First-principles data

formula & symmetry & theory & result \\
\hline
Sn$_{4}$PtIrSr$_{2}$ & Amm2, no. 38 & r²SCAN & plasma energy 4.17 eV; v$_{F}$,rms 6.76 ×10⁵ m/s; λ × ρ$_{0}$ 19.9 ×10⁻¹⁶ Ω m²; lowest Drude plasma frequency 3.67 eV; Drude plasma energy (maximum over directions) 4.46 eV; resistivity–mean free path product along the best axis 17.7 ×10⁻¹⁶ Ω m² \\
AlZn$_{3}$Hf$_{2}$ & Fmmm, no. 69 & r²SCAN & plasma energy 3.77 eV; v$_{F}$,rms 4.83 ×10⁵ m/s; λ × ρ$_{0}$ 17.6 ×10⁻¹⁶ Ω m²; lowest Drude plasma frequency 3.50 eV; Drude plasma energy (maximum over directions) 4.17 eV; resistivity–mean free path product along the best axis 15.5 ×10⁻¹⁶ Ω m² \\
TlMgRu2O8 & C2/m & r²SCAN & plasma energy 0.84 eV; v$_{F}$,rms 1.35 ×10⁵ m/s; λ × ρ$_{0}$ 102 ×10⁻¹⁶ Ω m²; lowest Drude plasma frequency 0.61 eV; Drude plasma energy (maximum over directions) 1.00 eV; resistivity–mean free path product along the best axis 76.4 ×10⁻¹⁶ Ω m² \\
ZnCuSrGe$_{2}$ & I-4m2, no. 119 & r²SCAN & plasma energy 4.74 eV; v$_{F}$,rms 8.68 ×10⁵ m/s; λ × ρ$_{0}$ 19.5 ×10⁻¹⁶ Ω m²; lowest Drude plasma frequency 4.12 eV; Drude plasma energy (maximum over directions) 5.02 eV; resistivity–mean free path product along the best axis 17.8 ×10⁻¹⁶ Ω m² \\
TiScCuS$_{4}$ & Imma, no. 74 & r²SCAN & plasma energy 0.40 eV; v$_{F}$,rms 2.26 ×10⁵ m/s; λ × ρ$_{0}$ 731 ×10⁻¹⁶ Ω m²; lowest Drude plasma frequency 0.35 eV; Drude plasma energy (maximum over directions) 0.48 eV; resistivity–mean free path product along the best axis 563 ×10⁻¹⁶ Ω m² \\
Ir$_{3}$NiCa$_{2}$As$_{4}$ & P-4m2, no. 115 & r²SCAN & plasma energy 3.83 eV; v$_{F}$,rms 4.91 ×10⁵ m/s; λ × ρ$_{0}$ 17.2 ×10⁻¹⁶ Ω m²; lowest Drude plasma frequency 2.07 eV; Drude plasma energy (maximum over directions) 4.46 eV; resistivity–mean free path product along the best axis 12.8 ×10⁻¹⁶ Ω m² \\
Zn$_{2}$Co$_{2}$La$_{2}$C & C2/m, no. 12 & r²SCAN & plasma energy 2.13 eV; v$_{F}$,rms 2.51 ×10⁵ m/s; λ × ρ$_{0}$ 29.1 ×10⁻¹⁶ Ω m²; lowest Drude plasma frequency 1.63 eV; Drude plasma energy (maximum over directions) 2.78 eV; resistivity–mean free path product along the best axis 18.1 ×10⁻¹⁶ Ω m² \\
TiInCuSe$_{3}$ & P2$_{1}$/m, no. 11 & r²SCAN & plasma energy 0.28 eV; v$_{F}$,rms 1.51 ×10⁵ m/s; lowest Drude plasma frequency 0.22 eV; Drude plasma energy (maximum over directions) 0.32 eV; resistivity–mean free path product along the best axis 824 ×10⁻¹⁶ Ω m² \\
TiPt14Cu & P4/mmm & r²SCAN & plasma energy 4.60 eV; v$_{F}$,rms 3.17 ×10⁵ m/s; λ × ρ$_{0}$ 8.23 ×10⁻¹⁶ Ω m²; lowest Drude plasma frequency 4.17 eV; Drude plasma energy (maximum over directions) 4.81 eV; resistivity–mean free path product along the best axis 7.77 ×10⁻¹⁶ Ω m² \\
Cu$_{4}$TeSe$_{2}$S & I-4, no. 82 & r²SCAN & plasma energy 4.01 eV; v$_{F}$,rms 4.23 ×10⁵ m/s; λ × ρ$_{0}$ 14.7 ×10⁻¹⁶ Ω m²; lowest Drude plasma frequency 3.95 eV; Drude plasma energy (maximum over directions) 4.03 eV; resistivity–mean free path product along the best axis 14.4 ×10⁻¹⁶ Ω m² \\
La8ZnBi5 & I-4 & r²SCAN+rVV10 & plasma energy 1.46 eV; v$_{F}$,rms 1.64 ×10⁵ m/s; λ × ρ$_{0}$ 40.6 ×10⁻¹⁶ Ω m²; lowest Drude plasma frequency 1.16 eV; Drude plasma energy (maximum over directions) 1.59 eV; resistivity–mean free path product along the best axis 35.0 ×10⁻¹⁶ Ω m² \\
Ti4Au3Sn2 & C2/m & r²SCAN & plasma energy 1.69 eV; v$_{F}$,rms 2.50 ×10⁵ m/s; λ × ρ$_{0}$ 46.5 ×10⁻¹⁶ Ω m²; lowest Drude plasma frequency 1.02 eV; Drude plasma energy (maximum over directions) 2.34 eV; resistivity–mean free path product along the best axis 26.4 ×10⁻¹⁶ Ω m² \\